{"compound": "In2PAs", "space_group": "Pca21", "system": "(100) surface, 7.3 Å film", "method": "HSEsol", "calculated band gap [eV]": 1.89}
{"compound": "rhombohedral ordered Hg0.2Zn0.8Se0.4Te0.6 (11-20)", "space_group": "R3m, rhombohedral", "system": "6.3 Å film", "method": "EV93", "calculated band gap [eV]": 1.73}
{"compound": "monoclinic ordered Al0.5In0.25Ga0.25Te0.25Se0.25S0.5", "space_group": "Pm, monoclinic", "method": "DFT-HSE06", "calculated band gap [eV]": 2.25}
{"compound": "Pd2ZnIn2", "system": "(100) film, about 10 Å thick (on the ordered crystal's own axes), with Mg for the outermost In", "method": "HISS+SOC", "calculated band gap [eV]": 0.00}
{"compound": "orthorhombic AlCe", "space_group": "Cmcm, orthorhombic", "method": "MVS", "calculated band gap [eV]": 0.00}
{"compound": "tetragonal NaH3ZnO3 (110)", "space_group": "P4_2bc, tetragonal", "system": "7.6 Å film", "method": "DFT-HSE06", "calculated band gap [eV]": 4.94}
{"compound": "monoclinic CuGeSiP3 (010)", "space_group": "Cm, monoclinic", "system": "3.7 Å film", "method": "DFT-r2SCAN", "calculated band gap [eV]": 0.95}
{"compound": "ZrTiCu", "system": "(110) film, about 9 Å thick, with Au for the outermost Cu", "method": "v2-sregTM", "calculated band gap [eV]": 0.00}
{"compound": "tetragonal InNi2Np2", "space_group": "P4/mbm, tetragonal", "method": "DFT-HSE06", "remark": "not the ground state", "calculated band gap [eV]": 0.00}
{"compound": "orthorhombic Al2AuPd", "space_group": "Pmn2_1, orthorhombic", "method": "DFT-r2SCAN", "calculated band gap [eV]": 0.00}
{"compound": "monoclinic CdClI", "space_group": "P2_1/m, monoclinic", "system": "freestanding sheet, 3 layers", "method": "r2SCAN+D3(BJ)", "calculated band gap [eV]": 3.11}
{"compound": "double perovskite IrZnLa2O6 (010)", "system": "11.5 Å film", "method": "DFT-HSE06", "calculated band gap [eV]": 1.45}
{"compound": "rhombohedral NbCaO3", "space_group": "R3c, rhombohedral", "method": "HISS", "calculated band gap [eV]": 0.00}
{"compound": "triclinic ordered MgAs0.5P3.5", "space_group": "P1, triclinic", "method": "r2SCANh", "calculated band gap [eV]": 1.15}
{"compound": "tetragonal CdO (101)", "space_group": "I4/mcm, tetragonal", "system": "8.0 Å film", "method": "DFT-HSE06", "calculated band gap [eV]": 1.83, "experimental value": "bulk CdO (phase not stated): band gap 0.84 eV (indirect)"}
{"compound": "orthorhombic ordered Al0.5In0.5N", "space_group": "Cmmm, orthorhombic", "method": "M06-SX", "calculated band gap [eV]": 2.86, "experimental value": "Al0.5In0.5N (alloy, wurtzite, P63mc): optical gap 2.56 eV (film, sputtered on sapphire, degenerate n-type 10^20-10^21 cm-3, Burstein-Moss shifted)"}